Formula	Case	Method	Remark	Result
amorphous Si3N4 with 4.3 NH2 and 4.3 NH per 100 Å² of surface	reaction N-H* + MoO2Cl2 → N-MoO2Cl* + HCl at a full inhibitor layer of octylphosphonic acid (bound by OctPO3H2 + NH2* → PC8H18O3* + NH3; 4.3 per nm²), less one molecule per cell,, 1.16 nm² cell	r2SCAN+rVV10	an unconfirmed saddle; one patch of a glass that a learned potential made; the reference layer relaxed to a lower form; the slab has a lower form	dTS(Mo–N), reacting atoms 2.03 angstrom; dTS(N–H), reacting atoms 2.37 angstrom; dTS(Mo–Cl), reacting atoms 3.90 angstrom; dTS(H–Cl), reacting atoms 1.29 angstrom
amorphous SiO2 with 4.1 OH per 100 Å² of surface	reaction [C4H12NSi]* + Mo(MeCp)(CO)2(NO) → [C4H12NSi]Mo(MeCp)(CO)(NO)* + CO (Mo(MeCp)(CO)2(NO) = dicarbonyl(methylcyclopentadienyl)(nitrosyl)molybdenum) at a full inhibitor layer of bis(dimethylamino)dimethylsilane (bound by SiMe2(NMe2)2 + H* → SiC4H12N* + C2H7N; 2.1 per nm²), 1.45 nm² cell	r2SCAN+rVV10	an unconfirmed saddle; one patch of a glass that a learned potential made; the slab has a lower form	dTS(Mo–N), reacting atoms 2.68 angstrom; dTS(Mo–C), reacting atoms 2.42 angstrom